Simulation summary

[PBE] Ti2HfCN2 (space group P3m1): resistivity times mean free path, ρλ (along c) = 11.75 10⁻¹⁶ Ω m²
[PBEsol] VNbC (space group P3m1): resistivity times mean free path, ρλ (along c) = 18.17 10⁻¹⁶ Ω m²
[PBE] AlB2-type TiB2 (space group P6/mmm): resistivity times mean free path, ρλ (along c) = 27.00 10⁻¹⁶ Ω m²
[PBEsol] epsilon-TiH2: resistivity times mean free path, ρλ (along c) = 13.73 10⁻¹⁶ Ω m², energy relative to the fluorite structure = -2.71 meV/atom
[AM05] hexagonal NbP (space group P-6m2): resistivity times mean free path, ρλ (along c) = 30.48 10⁻¹⁶ Ω m²
[PBE] tetragonal Ni2LuP2C (space group I4/mmm): resistivity times mean free path, ρλ (along c) = 12.80 10⁻¹⁶ Ω m²
[PBE] tetragonal ZnZr2 (space group I4/mmm) (remark: doubtful): resistivity times mean free path, ρλ (along c) = 13.21 10⁻¹⁶ Ω m²
[PBEsol] trigonal In3Ni2 (space group P-3m1), at 3 GPa: resistivity times mean free path, ρλ (along c) = 18.26 10⁻¹⁶ Ω m²
[PBE] AgNiAl2 (space group P-6m2): resistivity times mean free path, ρλ (along c) = 9.838 10⁻¹⁶ Ω m²
[PBEsol] δ-Al3Pd2 (space group P-3m1): resistivity times mean free path, ρλ (along c) = 18.69 10⁻¹⁶ Ω m²
[PBE+D3(BJ)] trigonal SnTaSe4 (space group P-3m1): resistivity times mean free path, ρλ (along c) = 731.9 10⁻¹⁶ Ω m², shear modulus (Hill average) = 25.98 GPa, Young's modulus (Hill average) = 64.37 GPa, elastic constant C11 = 123.7 GPa, elastic constant C12 = 30.82 GPa, elastic constant C13 = 14.54 GPa
[PBEsol] hexagonal Ag2AuSb (space group P-6m2): resistivity times mean free path, ρλ (along c) = 14.34 10⁻¹⁶ Ω m²
[LAK] A7 Sb, at 6 GPa (remark: doubtful: the k-mesh, or the interpolation on it, may be too coarse): resistivity times mean free path, ρλ (along c) = 59.43 10⁻¹⁶ Ω m²
[rev-vdW-DF2] 1T-NiTe2 (space group P-3m1) (remark: doubtful): resistivity times mean free path, ρλ (along c) = 12.47 10⁻¹⁶ Ω m²
[PBE] tetragonal NbHf2C2N (space group I4mm), on the lattice of Hf2ZrC2N: resistivity times mean free path, ρλ (along c) = 18.33 10⁻¹⁶ Ω m²
[PBE] trigonal CuGa (space group P3m1): resistivity times mean free path, ρλ (along c) = 10.20 10⁻¹⁶ Ω m²
[PBE] omega-phase Ti, at 3 GPa: resistivity times mean free path, ρλ (along c) = 15.59 10⁻¹⁶ Ω m²
[AM05] WC-type NbN: resistivity times mean free path, ρλ (along c) = 70.07 10⁻¹⁶ Ω m²
[PBEsol] SrCo2Ge2 (space group I4/mmm): resistivity times mean free path, ρλ (along c) = 16.22 10⁻¹⁶ Ω m²
[PBE] trigonal PtRu2 (space group P-3m1): resistivity times mean free path, ρλ (along c) = 8.277 10⁻¹⁶ Ω m²
[PBEsol] hcp Cd: resistivity times mean free path, ρλ (along c) = 10.63 10⁻¹⁶ Ω m²
[PBEsol] hexagonal PtBaGe (space group P-6m2), on the lattice of BaPtSb: resistivity times mean free path, ρλ (along c) = 19.48 10⁻¹⁶ Ω m²
[PBEsol] rhombohedral Cu3Ni (space group R-3m): resistivity times mean free path, ρλ (along c) = 10.26 10⁻¹⁶ Ω m²
[PBE] trigonal Al3Pt2 (space group P-3m1), at 12 GPa: resistivity times mean free path, ρλ (along c) = 26.93 10⁻¹⁶ Ω m²